InAl3GaP3As2 (Cm) / HSE06 / volumetric mass density: 3.776 g/cm^3 / nearest-neighbor distance averaged over all atoms: 2.397 Å / cell parameter a: 20.68 Å / b-axis lattice constant: 3.981 Å / unit cell dimension c: 5.644 Å / β (conventional cell): 105.8 deg
Sc3Ir2NiSn3 (P-62m), In substituting for Sn, 11.1% In / v2-sregTM / density of states within about 0.4 eV of the Fermi energy: 0.389 states/eV per atom
Y2I3 (C2/m), Zr on the Y site (9-fold site), site fraction 1/12 / r2SCAN+D3(BJ)-ATM / net spin magnetisation per cell: 1 μB / largest local spin magnetic moment μ_spin: 0.942 μB
Au8Al (I4/mmm), (101) surface, 14.4 Å film / HSE06 / calculated band-gap energy: 0.00 eV
BeCdSn2P4 (I-4) / r²SCAN (remark: doubtful) / me*: 0.26 m_0
B2Al3In3Sb4As4 (C2) / v2-sregTM / calculated band-gap energy: 0.00 eV
SnPb2Ge2Si (Cm) / r2SCAN+rVV10 / density of states within about 0.4 eV of the Fermi energy: 0.160 states/eV per atom
V4WRu, (110) film, about 8 Å thick / r²SCAN / density of states within about 0.2 eV of the Fermi energy: 0.940 states/eV per atom
YAg8 (I4/mmm) / PBEsol / volume per atom: 17.9 A^3/atom
Sr4SiGe3F4 (Pm) / TASK / hole effective mass (harmonic mean over directions): 1.456 m_0
Ir5CoAl4 (P4/mmm), (110) face, t_film = 8.4 Å / r²SCAN / calculated band-gap energy: 0.00 eV
Nb2Sn (I4/mmm) / PBEsol / density of states within about 0.4 eV of the Fermi energy: 0.557 states/eV per atom